Computed values

DFT-PBEsol run on Sc2Ni2Si in C2/c, no. 15 finished: softest optical mode frequency at q = 0 (negative if unstable) = 121.8 1/cm